Calculated properties

r²SCAN on r²SCAN+rVV10 geometries gives a substrate-free Hf$_{0.5}$Zr$_{0.5}$O$_2$ film 6 cation layers thick, cut parallel to the (001) plane of the monoclinic P21/c crystal (Hf and Zr on alternating planes, 2×1 lateral cell, bare faces, 1 Be_Hf + 1 V_O in each 53 Å² cell, dopants in the outermost cation plane of the face that had the lower vacuum level prior to doping) (remark: not checked against measurements) a solution energy (taking up wurtzite BeO and giving off monoclinic HfO2) of 0.511 eV per Be and a change on doping in the vacuum-level step (face with the higher vacuum level before doping minus face with the lower vacuum level before doping) of 0.23 eV.